DFT results

When interstitial Mn in GeSi3 [P-4m2] (an ordered alloy) is calculated with r²SCAN with HSE06 band edges (remark: a lower state may be missing; less sure for a partly filled d or f shell; this method missed its lab check), the transition level ε(+/0) measured from the VBM is 0.74 eV and the transition level ε(+/0) measured down from the CBM is 0.19 eV.